Computed values

[r2SCAN meta-GGA] K2CrO4 (Pnma) (remark: elastically unstable): mass per unit volume = 2.79 g cm⁻³; vs experiment: density = 2.732 g/cm³ (orthorhombic, 291 K)
[r²SCAN+U] Mg2FePtO6 (R3): free-carrier plasma frequency = 1.27 eV, rms Fermi velocity ⟨v_F²⟩^(1/2) = 1.29 ×10⁵ m/s, product of electrical resistivity ρ and carrier mean free path λ = 42.6 ×10⁻¹⁶ Ω m², lowest Drude plasma frequency = 1.09 eV, ħω_p (max) = 1.56 eV, ρ0λ along the best axis = 29.8 ×10⁻¹⁶ Ω m²
[r²SCAN+U shifted to the HSE06 gap] MoLiSiO4 (Cmcm, no. 63): direct absorption edge (α = 1 μm⁻¹) = 3.98 eV, computed optical absorption onset relative to Eg = 0.70 eV, direct absorption edge (α = 10 μm⁻¹) = 4.53 eV, direct optical absorption coefficient α at λ = 589 nm = 0.00 per μm, ideal solar conversion efficiency of a 0.5 micron thick PV cell without phonon-assisted absorption = 0.2 %
[r2SCAN meta-GGA] Sn6Au2Pt (P-31m, no. 162): Pt 5d electron count per atom (filled states) = 9.0, Pt 5d-band center vs. EF (occupied states) = -3.63 eV, Au 5d electron count per atom (filled states) = 9.5, Au 5d-band center vs. EF (occupied states) = -5.30 eV, Sn 5s electron count per atom (filled states) = 1.6, Sn 5s-band center vs. EF (occupied states) = -6.97 eV
[r²SCAN + spin-orbit coupling] C13H16Ru (P-1): spin-splitting energy ΔE (VB) = 0.00 meV, spin-splitting parameter α of the valence band = 0.00 eV Å, spin-orbit-induced spin splitting in the conduction band = 0.00 meV, SOC-induced spin-splitting parameter α (conduction band) = 0.00 eV Å
[r²SCAN+rVV10] PaLiI4 (C2/m, no. 12): hole mass along the b-axis = 1.4 m₀
[r2SCAN meta-GGA] Ca5Au (Pnma): computed band gap = 0.00 eV
[GW (G₀W₀@r²SCAN)] FeMg2SrH8 (P-3m1, no. 164): quasiparticle weight at the valence band maximum = 0.70, quasiparticle renormalization factor Z at the CBM = 0.77